DFT results

r²SCAN+U gives SrPbV2O8 [C2/c] a density of 4.71 g/cm³.
r²SCAN+rVV10 gives HgAl2S4 [P-42c] a density of 4.05 g/cm³, an energy above competing phases of 27 meV/atom and a cohesive energy of 3.89 eV/atom. When HgAl2S4 (tetragonal, chalcopyrite type, I-4) is measured, the density is 4.11 g/cm³ (X-ray density).
r²SCAN+rVV10 predicts that K8FeSb7S16 [C2] has a density of 3.16 g/cm³, an energy above competing phases of 30 meV/atom and a cohesive energy of 3.39 eV/atom.
r²SCAN predicts that Li2SnGeS4 [Cm] has a density of 3.19 g/cm³, an energy above competing phases of 16 meV/atom and a cohesive energy of 3.64 eV/atom.
r²SCAN predicts that full-Heusler Ru2HfAl has a density of 11.20 g/cm³, an energy above competing phases of 13 meV/atom, a cohesive energy of 6.43 eV/atom and a states at Fermi level of 0.88 per eV per atom.
r²SCAN predicts that ThHfN2Te [Pmmm] has a density of 9.11 g/cm³, an energy above competing phases of 58 meV/atom and a cohesive energy of 6.64 eV/atom.
r²SCAN gives Al4SiC4 [Pnma] a density of 3.05 g/cm³, an energy above competing phases of 33 meV/atom and a cohesive energy of 5.71 eV/atom. Measurements on Al4SiC4 (hexagonal, P63mc) find a density of 3.03 g/cm³.
HSE predicts that BaTbMgFeO5 [P4mm] has a density of 6.56 g/cm³ and an energy above competing phases of 43 meV/atom.
r²SCAN gives Ge9Te4S16 [I-4] a density of 3.61 g/cm³ and a cohesive energy of 3.43 eV/atom.
r²SCAN+rVV10 predicts that Pt7Te13 [P3] has a density of 9.65 g/cm³, an energy above competing phases of 71 meV/atom, a cohesive energy of 4.12 eV/atom and a states at Fermi level of 0.40 per eV per atom.
r²SCAN predicts that HoCu4Al [Cmmm] has a density of 8.30 g/cm³, an energy above competing phases of -9 meV/atom and a states at Fermi level of 0.45 per eV per atom.
r²SCAN predicts that Zr2Co3Sn2 [Pn-3m] has a density of 8.28 g/cm³, an energy above competing phases of 75 meV/atom, a cohesive energy of 4.93 eV/atom and a states at Fermi level of 0.45 per eV per atom.
GGA-PBEsol gives SrLaNiCuGe2N2 [Pmm2] a density of 6.76 g/cm³ and a states at Fermi level of 0.38 per eV per atom.
r²SCAN+rVV10 predicts that KTh2Ga2Ge2N2 [R-3m] has a density of 6.50 g/cm³, an energy above competing phases of 25 meV/atom, a cohesive energy of 5.12 eV/atom and a states at Fermi level of 0.10 per eV per atom.
r²SCAN gives Co5Si3 [P6_3/mcm] a density of 7.20 g/cm³, an energy above competing phases of 47 meV/atom, a cohesive energy of 5.02 eV/atom and a states at Fermi level of 0.59 per eV per atom.
r²SCAN gives NaCd2Ta2N5 [Cmc2_1] a density of 7.34 g/cm³, an energy above competing phases of 88 meV/atom and a cohesive energy of 5.01 eV/atom.
r²SCAN+rVV10 predicts that zirconium nitride fluoride (ZrNF) [R-3m] has a density of 5.30 g/cm³ and a cohesive energy of 6.65 eV/atom.
r²SCAN gives Co12Ni12IrAu8 [P-3] a density of 12.80 g/cm³, an energy above competing phases of 100 meV/atom, a cohesive energy of 4.37 eV/atom and a states at Fermi level of 0.74 per eV per atom.
r²SCAN predicts that lanthanum oxyiodide (LaOI) [I4/mmm] has a density of 5.01 g/cm³, an energy above competing phases of 9 meV/atom and a cohesive energy of 5.74 eV/atom.
r²SCAN gives tungsten tetraboride (WB4) [P6_3/mmc] a density of 9.13 g/cm³, a cohesive energy of 6.79 eV/atom and a states at Fermi level of 0.089 per eV per atom.
r²SCAN+rVV10 predicts that Cs5LaBi4Te10 [C2/m] has a density of 5.91 g/cm³, an energy above competing phases of 5 meV/atom and a cohesive energy of 3.11 eV/atom.
GGA-PBEsol predicts that Li2Sc6Sb3Se6 [P-31m] has a density of 4.84 g/cm³, an energy above competing phases of 51 meV/atom and a states at Fermi level of 0.11 per eV per atom.
r²SCAN+rVV10 gives AcMg3Sb3 [R-3] a density of 4.90 g/cm³, an energy above competing phases of -5 meV/atom and a cohesive energy of 3.31 eV/atom.
r²SCAN predicts that MgZr12Al3 [P4/mmm] has a density of 5.84 g/cm³, an energy above competing phases of 12 meV/atom, a cohesive energy of 5.27 eV/atom and a states at Fermi level of 0.83 per eV per atom.
r²SCAN+rVV10 predicts that BaBeTe2 [I4/mcm] has a density of 5.71 g/cm³, an energy above competing phases of 157 meV/atom and a cohesive energy of 3.91 eV/atom.
r²SCAN gives CuCdBeGaTe4 [I-4] a density of 5.72 g/cm³, an energy above competing phases of 20 meV/atom and a cohesive energy of 3.00 eV/atom.
r²SCAN+rVV10 gives OsGe20Te2 [P-3m1] a density of 5.94 g/cm³ and a cohesive energy of 4.09 eV/atom.
r²SCAN gives InGa3N4 [Pmn2_1] a density of 6.39 g/cm³, an energy above competing phases of 18 meV/atom and a cohesive energy of 4.23 eV/atom.
r²SCAN+rVV10 gives NaCa3AlAs2Se2 [P2/m] a density of 3.63 g/cm³, an energy above competing phases of 39 meV/atom and a cohesive energy of 4.09 eV/atom.
r²SCAN predicts that LiMgAlTeO6 [R3] has a density of 4.84 g/cm³ and a cohesive energy of 4.86 eV/atom.
r²SCAN gives MnO2 [Pa-3] a density of 5.67 g/cm³, an energy above competing phases of 171 meV/atom and a cohesive energy of 4.81 eV/atom. Experimentally, MnO2 (phase not stated) has a cohesive energy of 1299.1 kJ/mol, or 4.4881 eV per atom (enthalpy of atomisation at 298 K). Experimentally, MnO2 (pyrolusite (β), P42/mnm) has a density of 5.06 g/cm³ (pure material).
r²SCAN+rVV10 gives zinc orthoborate (Zn3(BO3)2) [Pnnm] a density of 5.04 g/cm³, an energy above competing phases of 50 meV/atom and a cohesive energy of 5.21 eV/atom.